Calculated properties

Mg2SeTe (I-42d), (110) surface plane, t_film = 13.1 Å by HSE -> mean nearest-neighbour (NN) spacing 2.599 Å, film thickness (nucleus to nucleus) 11.44 Å, shortest interatomic distance d_min 2.490 Å
AlPt4Sc2Si (Amm2), (010) surface plane, t_film = 5.3 Å by GGA-PBEsol -> E_vac − EF 4.15 eV
KCNSe (Pbcm), (010) surface plane, t_film = 16.7 Å by PET-OMAD-S (machine-learned potential) -> surface energy γ 0.17 J/m²
Li2KRbSe2 (P4mm), neutral Va_K center, vs. pure elements, 48 atoms/cell by GGA-PBEsol -> formation enthalpy 2.57 eV
Al3PAs2 (Cmc2_1), (100) surface plane, t_film = 11.9 Å by HSE12 -> IP 6.19 eV
Si2SeS (P1) by PET-OMAD-S (machine-learned potential) (remark: doubtful: it includes the strain energy of another functional's geometry) -> ΔE_mix vs. Cmc21 SiSe and Cmc21 SiS 0.773 meV per atom
NbTa4Ti3C4 (P3m1) by MACE-MPA-0 (machine-learned potential) -> modulus of rigidity (Hill average) 74.38 GPa, polycrystalline Young's modulus (Hill) 200.1 GPa, C11 399.6 GPa, C12 139.5 GPa, C13 121.5 GPa, C33 378.0 GPa
Al3Co2Nb (P4/mmm) by r²SCAN -> DOS within ~0.4 eV of EF 0.505 states/eV per atom
Sc3Se (Cmcm) by LDA -> DOS within ~0.2 eV of EF 1.081 states/eV per atom
InPt3Sr2Ge4 (P-4m2), neutral Va_Pt center (5-fold site), vs. pure elements, 30 atoms/cell by HSE (remark: doubtful: it includes the strain energy of another functional's geometry) -> formation enthalpy 2.65 eV
Zr4SiGe7 (Cm) by r²SCAN -> average distance from Si to its 8 nearest neighbors 2.766 Å, average distance from Ge to its 8 nearest neighbors 2.797 Å
ScIrSn (P-62m), (10-10) surface, 6.5 Å film by GGA-PBEsol -> surface energy γ 1.71 J/m²
Sc2As (P4/nmm), (001) surface plane, t_film = 7.4 Å by r²SCAN -> mean nearest-neighbour (NN) spacing 2.834 Å, film thickness (nucleus to nucleus) 4.989 Å, shortest interatomic distance d_min 2.820 Å
O1-nickel dioxide, P_Ni center, site fraction 1/9 by LDA (remark: doubtful: it includes the strain energy of another functional's geometry) -> substitutional energy -4.39 eV
AuPd2Fe (P4/mmm) by r²SCAN (remark: doubtful: it relaxed to a cell whose proportions differ from the given one's by over 8%) -> lowest optical phonon frequency at Γ (imaginary shown as negative) 87.11 cm-1
CoNi (Pnma), (010) surface, 7.9 Å film by EAM (force field) -> surface energy γ 1.86 J/m²
ZnNi4U (F-43m), neutral Va_Zn center, vs. pure elements, 24 atoms/cell by GGA-PBEsol -> formation enthalpy 1.57 eV
KLa2TaO6 (R3), Cs substituting for K, 1 in 4 by HSE -> a 6.100 Å, unit-cell edge length c 14.54 Å, average distance from the dopant site to its 3 nearest neighbors 2.836 Å, change in average atomic volume 1.218 %
BaMnAs2O8 (C2/m) by r²SCAN (remark: not the ground state) -> largest on-site spin moment 2.595 μ_B
Cu2Mg2Sr3As4 (P-3m1) by PET-OMat-S+D3(BJ) (machine-learned potential) -> C44 42.14 GPa, Poisson's ratio (Voigt–Reuss–Hill average) 0.204
Ti2Ni2GeSi (Pmc21), (010) surface, 21.1 Å film by HSE -> calculated band-gap energy 0.00 eV
In2Sn5 (Immm), (100) surface, 8.4 Å film by HSE (remark: doubtful: it includes the strain energy of another functional's geometry) -> surface energy γ 0.35 J/m²
delta-Al3Ni2 by r²SCAN -> V/N 13.5 Å³ per atom
Sn3ZnZr5 (P6_3/mcm), In_Sn center, site fraction 1/12 by r²SCAN+SOC -> substitutional energy 0.73 eV